DFT results

## gaseous Mo(CO)(PMe3)⁺, sextet, cation of: carbonyl(trimethylphosphine)molybdenum
B2GP-PLYP-D3(BJ)//ωB97X-D3(BJ) results
remark: the doublet is spin-contaminated, so the true gap may differ much
electronic energy of the doublet relative to the sextet: 0.58 eV